SnLa4Te3 [I4/mmm, No. 139] was studied in r2SCAN+rVV10, where its shear elastic modulus equals 30.5 GPa, its E equals 77.8 GPa, its Poisson coefficient equals 0.27, its mass per unit volume equals 6.41 g/cm³, its bulk modulus B equals 57.6 GPa and its elastic anisotropy index Aᵁ equals 2.7. Within r²SCAN, Ga2RuCoLa [I-4m2, No. 119] is found to have a D(EF) of 0.32 per eV per atom. Recoil-free γ-ray resonance absorption by ruthenium-99 in SnRu2Sc [P4/mmm, No. 123] was studied in r²SCAN, where its δIS (Ru, rel. to Ru metal) equals -0.53 mm/s, its quadrupolar coupling constant at the Ru nucleus equals -0.25 mm/s, its electric field gradient Vzz at Ru equals -3.27 ×10²¹ V/m² and its (Vxx − Vyy)/Vzz at the Ru site equals 0.76. Pt3Rh2V [Fddd, No. 70] was studied in r²SCAN, where its D(EF) equals 1.05 per eV per atom. Within r²SCAN, Sn4AuPd2 [C2/m, No. 12] is found to have a σ_abs/V for a small spherical nanoparticle in water at λ = 400–700 nm of 14 μm²/μm³ and a σ_abs/V for a small spherical nanoparticle in water at λ = 700–1350 nm of 3.4 μm²/μm³. Within r2SCAN+U shifted to the HSE06 gap, Sr2YWO6 [P21/c] is found to have a long-wavelength refractive index of 2.16, an electronic dielectric constant of 4.65, a 589 nm refractive index of 1.90, a static electronic birefringence of 0.034, a refractive-index anisotropy at 589 nm of 0.213 and a direct-transition absorption onset at α = 1 × 10⁴ cm⁻¹ of 1.62 eV. Within HSE06, SnZnF4 [P1, No. 1] is found to have a calculated E_gap of 4.51 eV. Within r2SCAN+U, SnCrAlO6 [P4_2nm, No. 102] is found to have a density of states at the Fermi energy including spin-orbit interaction of 0.06 per eV per atom. Rh2LaB2 [Fddd, No. 70] was studied in r²SCAN, where its C44 equals 42.0 GPa, its C55 equals 82.6 GPa and its C66 equals 38.8 GPa. Within r²SCAN, Sr2RhZn3 [Pmm2] is found to have a σ_abs/V for a small spherical nanoparticle in water at λ = 400–700 nm of 24 μm²/μm³ and a σ_abs/V for a small spherical nanoparticle in water at λ = 700–1350 nm of 7.6 μm²/μm³. Within r²SCAN, TiHfN2 [P6_3/mmc, No. 194] is found to have an ε1 at 633 nm of -11 and an imaginary part of the relative permittivity at 633 nm of 31. GaCo5Mn6 [Cmmm, No. 65] was studied in r²SCAN, where its Mn 3d orbital occupancy per atom equals 5.7, its centre of gravity of the occupied Mn 3d states with respect to the Fermi energy equals -2.11 eV, its Co 3d orbital occupancy per atom equals 7.8, its centre of gravity of the occupied Co 3d states with respect to the Fermi energy equals -1.82 eV, its Ga 4s orbital occupancy per atom equals 1.3 and its centre of gravity of the occupied Ga 4s states with respect to the Fermi energy equals -7.38 eV.